Computed values

| compound | space group | case | functional | remark | result |
|---|---|---|---|---|---|
| Br-covered Si(111) | - | reaction H2(g) + Br* → H* + HBr(g) (exchange with a surface group; the two bonds swap partners) at a surface Si atom, 1.15 nm² cell | rev-vdW-DF2//r²SCAN+rVV10 | not checked against measurements | E(separated products) − E(separated reactants) 0.70 eV; reaction energy to the adsorbed product state, referenced to the separated reactants, before desorption 0.48 eV; desorption energy of the gas-phase product 0.22 eV |
| anatase TiO2 co-doped with 2 Sc substituting for Ti and 2 interstitial Li per 8 formula units | - | lowest arrangement found, stress-free | HSE06 on r²SCAN+rVV10 geometries | the same calculation in r2SCAN+rVV10 missed its lab check; these methods wrongly put other TiO2 phases below rutile | energy with the rutile phase taken as zero -73.8 meV per formula unit |
| ring-closed C(C(CH)(CH3))CCHC(CH3)(O)CHCH adsorbed on ruthenium (10-11) | - | - | RPBE//rev-vdW-DF2 | the same calculation in rev-vdW-DF2 missed its lab check | formation energy relative to CH4(g), H2O(g) and H2(g) 11.33 eV |
| IGZO (InGaZnO4) | P2/m | complex of aluminum incorporated on the gallium sublattice and the oxygen vacancy (AlGa–VO), with its cations ordered, on the O site with 1 Ga + 3 In neighbours at a mean 2.15 Å, net spin 0 μB at charge +2 and 1 μB at charge +1 | r2SCAN meta-GGA | one charge is never the lowest (negative U); the pair isn't bound at some charges; one charge would lose its carrier to a band; from an extrapolated curve; such barriers missed their lab check, and real ones can be far lower | classical electron trapping barrier from configuration-coordinate potential energy curves, defect charge +2 before capture 0.18 eV; Marcus electron-capture barrier, q = +2 0.20 eV; Marcus hole-capture barrier, q = +1 0.45 eV |
| a-Si3N4 with an areal density of 4.3 per nm² for NH2 and 4.3 per nm² for NH | - | reaction Mo(PhEt)2 → Mo(PhEt)* + PhEt (Mo(PhEt)2 = bis(ethylbenzene)molybdenum) at a full inhibitor layer of butanal (bound by butanal → C4H8O*; 0.9 per nm²), 1.16 nm² cell, gas at 10 Pa | transition-state theory on r²SCAN+rVV10 | not checked against measurements; from a constrained structure, not a true saddle; its edge-sharing tetrahedra may be unusually reactive; one patch of a glass that a learned potential made; the slab has a lower form; with estimated vibrations | log10 of the reaction probability per surface collision at 250 °C -14.4 |
| the gas-phase dissociation GeEtCl → GeCl + C2H5 | - | - | ωB97M-V//ωB97X-D3(BJ) | not checked against measurements | bond strength (BDE, 0 K) 2.53 eV |
| CHCHCHC* → CCHCHC* + H* on Mo(110) | - | - | rev-vdW-DF2 | not checked against measurements | reaction energy with each species adsorbed separately -0.30 eV |
| a-SiO2 with an OH site density of 4.1 sites/nm² | - | bis(cyclopentadienyl)dimethylhafnium adsorbed on a full inhibitor layer of trimethoxy(propyl)silane (bound by Si(nPr)(OMe)3 + H* → SiC5H13O2* + CH4O; 2.8 per nm²), 1.45 nm² cell | r²SCAN+rVV10 | one patch of a glass that a learned potential made; the slab has a lower form | smallest separation between an H atom of the molecule and an O atom of an inhibitor 2.19 Å; z(Hf, precursor) − z(top heavy atom, undisturbed layer) 2.6 Å; sum of the Bader net atomic charges over the adsorbed molecule 0.00 e |
| acid ionization of [Si(C3H2O4)(C3H3O4)(OH)(H2O)2] to [Si(C3H2O4)2(OH)(H2O)]⁻ and H⁺ with loss of H2O in aqueous solution | - | ligand, in any protonation state: malonate | PBE0-D3(BJ)/SMD//B3LYP-D4 with no outer waters and a literature proton hydration energy | the same calculation in ωB97M-V/SMD missed its lab check; the method's mean absolute error on like measurements is 4.1 log units | pK_a at 25 °C -5.5 |
| isolated neutral Ni–Sb atom pair | - | lowest electronic state found, relative to the separate atoms | scalar-relativistic PBE0 | not checked against measurements | interaction energy ΔE_int at 2.2 Å -1.845 eV |
| bixbyite indium oxide | Ia-3 | nickel interstitial (Ni_{i}) | r²SCAN with HSE06 band edges | a lower state may be missing; a charge may not be stable; an unsure finite-size correction; the carriers may be the host's own; such peaks were too low in GaN | free-to-bound emission peak (radiative electron capture, initial q = +3) 1.41 eV |
| hydroxylated monoclinic ZrO2(-111), with 4.5 bridging OH per nm² | - | reaction O-H* + HfCl4 → O-HfCl3* + HCl at a full inhibitor layer of bis(dimethylamino)dimethylsilane (bound by SiMe2(NMe2)2 + H* → SiC4H12N* + C2H7N; 2.3 per nm²), 1.33 nm² cell, gas at 10 Pa | transition-state theory on optB88-vdW//r²SCAN+rVV10 | not checked against measurements; a higher saddle may lie on the way; from a constrained structure, not a true saddle; the reference layer relaxed to a lower form; the true top may be higher; with estimated vibrations | Arrhenius activation energy of the reaction from the adsorbed state at 250 °C 2.78 eV; base-10 logarithm of the unimolecular rate constant from the adsorbed state in s⁻¹ at 250 °C -14.5; log10 of the reaction probability per surface collision at 250 °C -27.6 |
| gas-phase reaction HfCp2Me2 → HfCpMe2 + Cp | - | - | PBE0-D3(BJ) | not checked against measurements | ΔH_diss(298 K) of the bond 424.2 kJ/mol; reaction entropy at 298 K and 1 bar 244 J/(mol K) |
| BuPO3H2 adsorbed on amorphous Al2O3 with 7.2 OH per nm² | - | coverage 0.45 per nm², intact | r²SCAN+rVV10 | one small patch, and a learned potential made the glass; the surface is metastable, as it has a lower form | min. d(O–Al), adsorbate O to surface Al 1.85 Å; shortest H···acceptor distance in an O-H···O hydrogen bond from the adsorbate 1.42 Å; maximum adsorption-induced O–H bond length change 0.115 Å; maximum adsorption-induced P–O bond length change -0.067 Å |
| a-HfO2 with an OH site density of 6.7 sites/nm² | - | reaction O-H* + Ru(dmbd)(CO)3 → O-Ru(CO)3(dmbd·H)* (Ru(dmbd)(CO)3 = tricarbonyl(2,3-dimethylbutadiene)ruthenium), 1.19 nm² cell | r²SCAN+rVV10 | not checked against measurements; one patch of a glass that a learned potential made | ΔE, separated reactants → adsorbed products, annealed surface -0.05 eV |
| H2* + F* → HF* + H* on Ir(111) (7.8 F/nm² precoverage) | - | 1.03 nm² cell | harmonic transition-state theory on rev-vdW-DF2 | this method missed its lab check on clean surfaces' barriers; an adsorbed state may be short-lived; may be too fast, as any rise to the separated fragments isn't counted | base-10 logarithm of the per-site forward rate constant in s⁻¹ at 200 °C and unit coverages 11.7; base-10 logarithm of the per-site forward rate constant in s⁻¹ at 300 °C and unit coverages 11.8; base-10 logarithm of the per-site forward rate constant in s⁻¹ at 400 °C and unit coverages 11.9 |